Computed values

Calculations on La2LuNbO7 (Ama2, no. 40) with SevenNet-0 (machine-learned potential) (remark: doubtful: the cell and its end members may not have kept one structure) yield a ΔE_mix vs. Cmcm La3NbO7 and Cmcm Lu3NbO7 of -17.95 meV per atom.